Simulation summary

Crystal  Space group  Theory  Remark  Magnetic moment [Bohr magnetons per atom]
InW2N3  P-6m2  r2SCAN meta-GGA  -  0.00
rubidium hexafluorotitanate  P-3m1  r2SCAN+U+rVV10  -  0.00
PdP4F12  I-43m  r2SCAN+rVV10  -  0.00
Pt14IrMoS16  Cm  r2SCAN meta-GGA  -  0.00
Dy3YSe6  R-3  r2SCAN meta-GGA  4f moments left out  0.00
KY2PS2  P-3m1  r2SCAN meta-GGA  -  0.00
Th7Co4Si9  P-6  r2SCAN meta-GGA  -  0.00
CsRbC2O4  Pmc21  r2SCAN+rVV10  -  0.00
ordered Rb0.5K0.5TaTeO6  Imm2  HSE06 hybrid DFT  -  0.00
TaNi2Ir  Cmcm  r2SCAN meta-GGA  -  0.00
Cu3Zn2TaO6  C2/m  r2SCAN meta-GGA  -  0.00
Ti9Zn6Sn2N6  P-1  r2SCAN meta-GGA  -  0.00
BiZn2O2(PO4)  Pnma  r2SCAN meta-GGA  -  0.00
KTi12Sn2Bi4Sb8  P6/mmm  r2SCAN+rVV10  -  0.00
TlSc3(BO3)4  R32  r2SCAN+rVV10  -  0.00
S2O5  P1  HSEsol  -  0.00